[PBEsol] HgCdSeTe (#160), on the lattice of HgMgSeTe (remark: without LO-TO splitting): highest phonon wavenumber at q = 0 (without LO–TO splitting) = 182 cm⁻¹
[HSE06+D3(BJ)] C4H4N8O2 (#14), at 3 GPa (remark: without LO-TO splitting): highest phonon wavenumber at q = 0 (without LO–TO splitting) = 3414 cm⁻¹
[PET-OMat-S (machine-learned potential)] FeCoPtNi5 (#25) (remark: without LO-TO splitting): highest phonon wavenumber at q = 0 (without LO–TO splitting) = 267 cm⁻¹
[SevenNet-l3i5+D3(BJ) (machine-learned potential)] Sc2InAl2N5 (#2) (remark: without LO-TO splitting): highest phonon wavenumber at q = 0 (without LO–TO splitting) = 687 cm⁻¹
[GFN1-xTB (tight binding)] Al5NPAs3 (#44) (remark: without LO-TO splitting): highest phonon wavenumber at q = 0 (without LO–TO splitting) = 433 cm⁻¹
[PBEsol] Ta4Mo3 (#191) (remark: without LO-TO splitting): highest phonon wavenumber at q = 0 (without LO–TO splitting) = 326 cm⁻¹
[PBEsol] Hg2STe (#160) (remark: without LO-TO splitting): highest phonon wavenumber at q = 0 (without LO–TO splitting) = 239 cm⁻¹
[SevenNet-l3i5 (machine-learned potential)] BaYMn4P4 (#123) (remark: without LO-TO splitting): highest phonon wavenumber at q = 0 (without LO–TO splitting) = 376 cm⁻¹
[PBEsol] V7AlN2 (#225) (remark: without LO-TO splitting): highest phonon wavenumber at q = 0 (without LO–TO splitting) = 730 cm⁻¹
[MACE-MPA-0 (machine-learned potential)] BaCuTeO6 (P312) (remark: without LO-TO splitting): highest phonon wavenumber at q = 0 (without LO–TO splitting) = 621 cm⁻¹
[PET-OMat-S (machine-learned potential)] TaNbAs2 (#44), +1.2% biaxial strain in the (001) plane (remark: without LO-TO splitting): highest phonon wavenumber at q = 0 (without LO–TO splitting) = 263 cm⁻¹
[HSE06] TaCoPtAl5 (#25) (remark: without LO-TO splitting): highest phonon wavenumber at q = 0 (without LO–TO splitting) = 413 cm⁻¹